| Compound | Symmetry | System | Functional | Remark | Result |
|---|---|---|---|---|---|
| (010)-oriented monoclinic GeSi₂C₂Sn surface | Cm | 6.9 Å thick film | vdW-DF-C09 | - | CBM depth below vacuum 4.54 eV |
| monoclinic AlGa₂P₂As | Cm | - | PET-MAD-S 1.6 (machine-learned potential) | - | arithmetic mean of the Voigt and Reuss shear moduli 45.43 GPa; E_VRH 113.1 GPa |
| monoclinic W₂NbCN₂ | C2 | - | DFT-PBEsol | - | unit-cell parameter a 6.354 Å; unit-cell parameter b 5.019 Å; cell length c 4.063 Å |
| MgSiTe3 | R3m | Bi substituting for Si, 1 in 7 | rVV10 | - | ΔE_sub -0.41 eV |
| hexagonal ordered GaTe₀.₅Se₀.₅ | P6₃mc | neutral Se vacancy, supercell size: 32 atoms, reference: pure elements | PBE+D3(BJ) | doubtful | E_f 3.08 eV |
| SnPtS4 | - | sheet | DFT-HSE06 | - | CBM depth below vacuum 4.63 eV |
| monoclinic MoNbS₄ | Cm | sheet, 2 monolayers | DFT (LDA) | - | E_vac − EF 6.28 eV |
| tetragonal GePb₂ | I4̄m2 | neutral antisite Ge on the Pb sublattice (next to 2 Ge and 2 Pb), simulation box of 30 atoms | DFT-PBE | - | average nearest-neighbor outward relaxation at the defect site -0.224 Å; displacement d_max of the most displaced host atom 0.232 Å |